Computed values

| Formula | Method | Remark | Result |
|---|---|---|---|
| hydrogen interstitial defect in amorphous In-Al-Zn oxide of metal composition In:Al:Zn = 3:1:2 | r2SCAN meta-GGA | a learned potential made the glass; not checked against measurements; the RPA puts such levels lower in energy | σ[ε(+1/-1)] over sites (q = -1: hydride only) 0.19 eV |
| interstitial H in amorphous In-Mg oxide (In:Mg = 5:1) | r2SCAN meta-GGA | a learned potential made the glass; not checked against measurements; the RPA puts such levels lower in energy | σ[ε(+1/-1)] over sites (q = -1: hydride only) 0.20 eV |
| nitrogen-on-oxygen substitutional defect in InGaZnO4 (amorphous, low density, 4.75 g/cm³) | HISS | a learned potential made the glass; not checked against measurements, and a related check on crystals missed; a single hole may be bound too weakly | standard deviation of the ε(+1/0) transition level across defect sites 0.55 eV |
| V_O defect in amorphous In-Ga-Zn oxide, In/Ga/Zn = 3/2/1 | r2SCAN meta-GGA | a learned potential made the glass; not checked against measurements; the RPA puts such levels lower in energy; some of its traps are shallow in r2SCAN, and may ionise in a larger cell; at some sites another trap is over 1 eV lower | site-to-site variation (standard deviation) of the +2/0 level, after any energetically favourable hop at each charge 0.25 eV |
| V_O defect in amorphous In-Hf-Zn oxide, In/Hf/Zn = 3/1/2 | HSE06 hybrid DFT | a learned potential made the glass; not checked against measurements; the RPA puts such levels lower in energy; some of its traps are shallow in r2SCAN, and may ionise in a larger cell; leaves out sites that trap nothing; at some sites another trap is over 1 eV lower | standard deviation of the ε(+2/0) transition level across defect sites 0.52 eV; site-to-site variation (standard deviation) of the +2/0 level, after any energetically favourable hop at each charge 0.44 eV; standard deviation among sites of the +2/0 charge transition level, both charge states confined to one site 0.38 eV |
| a-SnO2 with interstitial H | r2SCAN meta-GGA | a learned potential made the glass; not checked against measurements; the RPA puts such levels lower in energy | σ[ε(+1/-1)] over sites (q = -1: hydride only) 0.29 eV |
| chlorine incorporated in place of oxygen in an amorphous In-Zn-O network (In-to-Zn ratio of 2 to 1) | HISS | a learned potential made the glass; not checked against measurements; some sites trap no further electrons; some of its traps are shallow in r2SCAN, and may ionise in a larger cell | standard deviation of the ε(+1/-1) transition level across defect sites 0.43 eV |
| F on O's site in amorphous In-Zn oxide (In:Zn = 1:3) | HSE06 hybrid DFT | a learned potential made the glass; not checked against measurements; some sites trap no further electrons; some of its traps are shallow in r2SCAN, and may ionise in a larger cell | standard deviation of the ε(+1/-1) transition level across defect sites 0.38 eV |
| V_O containing one H in amorphous In_1Ga_1Mg_1O_x | r2SCAN meta-GGA | a learned potential made the glass; not checked against measurements; the RPA puts such levels lower in energy; some of its traps are shallow in r2SCAN, and may ionise in a larger cell | standard deviation of the ε(+1/-1) transition level across defect sites 0.27 eV; site-to-site variation (standard deviation) of the +1/-1 level, after any energetically favourable hop at each charge 0.24 eV |